DFT results

DFT (PBEsol) gives SnC (space group P63mc) (+4.5% shear strain between [1-100] and [11-20]) a mean distance to the nearest neighbour of 2.168 Å, a shortest distance from C to its first shell of neighbours of 2.167 Å and a longest distance from C to its first shell of neighbours of 2.192 Å.